ordered In₀.₅Al₀.₅N (space group Pca2₁) | PBE0 | theoretical electronic band gap: 3.40 eV; vs lab value: In0.5Al0.5N (alloy, wurtzite, P63mc): optical gap 2.56 eV (film, sputtered on sapphire, degenerate n-type 10^20-10^21 cm-3, Burstein-Moss shifted)
As₇O₁₂Sb (space group P1) | HSE06+D3(BJ) (remark: doubtful: it includes the strain energy of another functional's geometry) | formation energy per atom: -1.16 eV/atom
ReSeTe (space group P-1) | r²SCAN+D3(BJ) | theoretical electronic band gap: 0.78 eV
Ag₂GeS₂Se₂Zn (space group Fmm2) | SevenNet-l3i5 (machine-learned potential) | formation energy per atom: -0.33 eV/atom
Al2GeSe (space group I-42d), -1.6% biaxial strain in the (001) plane | r²SCAN+D3(BJ) | volume: 23.1 A^3/atom
ScBiO2 (space group R-3m) | r2SCAN meta-GGA | ρ: 7.396 g/cm^3 | average nearest-neighbour interatomic distance: 2.216 Å | unit-cell parameter a: 3.299 Å | lattice parameter c: 20.43 Å | mean distance d_avg of the 6 nearest atoms from the Sc site: 2.158 Å
GeI3 (space group R-3) | r²SCAN+D3(BJ) | volume: 42.8 A^3/atom
ordered Al₀.₂₅In₀.₇₅N (space group Amm2) | TPSSh | theoretical electronic band gap: 1.04 eV
GaMgPd₆ (space group P4/mmm) | GGA-PBEsol | density of states N(E) averaged over approximately E_F ± 0.2 eV: 0.982 states/eV per atom | modulus of rigidity (Hill average): 44.46 GPa | aggregate Young's modulus Y (VRH): 122.6 GPa | C11: 191.6 GPa | C12: 153.1 GPa | C13: 155.3 GPa
Ag₃CuLiZn₄ (space group Imm2) | GGA-PBEsol | volume: 14.3 A^3/atom
Co₇Ti₂ (space group Fmmm) | SevenNet-l3i5 (machine-learned potential) | softest optical mode frequency at q = 0 (negative if unstable): 83.84 cm-1
ZrMnRh2 (space group P4/mmm) | DFT-LDA (remark: doubtful: it includes the strain energy of another functional's geometry) | formation energy per atom: -0.49 eV/atom
HfTiGe2O8 (space group Imm2), +0.75% biaxial strain in the (001) plane | HSE06 hybrid DFT | longest Ge bond length in the first coordination shell: 2.025 Å | ε_⊥ (normal to the (001) plane): -0.478 %
PoZn (space group Fm-3m) | r²SCAN+SOC | density of states N(E) averaged over approximately E_F ± 0.2 eV: 0.482 states/eV per atom | average Fermi velocity: 7.125 10⁵ m/s | total energy per atom referenced to the zinc-blende (B3) structure: 204.8 meV per atom
Rb2NbBr4I2 (space group I4/mmm) | GGA-PBEsol | formation energy per atom: -1.33 eV/atom
Fe₂Sn₂Y (space group I4/mmm), in the unit cell of YPd₂Sn₂ | DFT-LDA | total magnetic moment per atom: 0.90 Bohr magnetons per atom
YSc2GaC (space group P4/mmm) | HSE06 hybrid DFT | formation energy per atom: -0.74 eV/atom
SnTaS2Te2 (space group P3m1) | DFT-LDA | density of states N(E) averaged over approximately E_F ± 0.2 eV: 0.657 states/eV per atom
OTi₃Zr (space group Pm-3m) | HSE06 hybrid DFT | density of states N(E) averaged over approximately E_F ± 0.2 eV: 0.460 states/eV per atom
alpha-O₇P₂Sn₂ (space group P2₁/c) | GGA-PBEsol | theoretical min. direct gap: 3.250 eV
Mo3Co3Al2 (space group R32) | EAM (force field) | volume: 14.8 A^3/atom
P4SO6 (space group P21/c), at 3 GPa | rMGGAC | electron band mass: 1.22 m0
Bi₈Fe₃Y₄ (space group P-4m2) | GGA-PBE | total magnetic moment per atom: 0.14 Bohr magnetons per atom
ordered BeCdSe₁.₅Te₀.₅ (space group C2) | GLLB-SC | electron band mass: 0.18 m0
anti-K2NiF4-type Bi₂Ca₄O, +3.6% shear deformation between [001] and [100] | DD-r²SCANH | theoretical min. direct gap: 1.938 eV
Cu₃Ni₂Pd₄Sn₃ (space group P3m1), external pressure of 2 GPa | r2SCAN meta-GGA | density of states N(E) averaged over approximately E_F ± 0.4 eV: 0.453 states/eV per atom
dry ice (CO₂) | rev-vdW-DF2 | electron band mass: 0.72 m0
Au₃Ca₂Ga (space group R-3m) | r2SCAN meta-GGA | theoretical electronic band gap: 0.00 eV
VIrGe (space group P-42m), on the lattice of TaIrGe | HSE06 hybrid DFT | theoretical min. direct gap: 0.876 eV
Ag₂AsS₃SeZn (space group P1) | WC | density of states N(E) averaged over approximately E_F ± 0.4 eV: 0.297 states/eV per atom
CaNa2Se2 (space group P-3m1) | revM06 | theoretical electronic band gap: 4.73 eV
ordered Nb₀.₃₇₅Ta₀.₆₂₅ (space group P4/mmm), in the unit cell of V₃Ta₅ | r2SCAN meta-GGA | density of states N(E) averaged over approximately E_F ± 0.2 eV: 1.180 states/eV per atom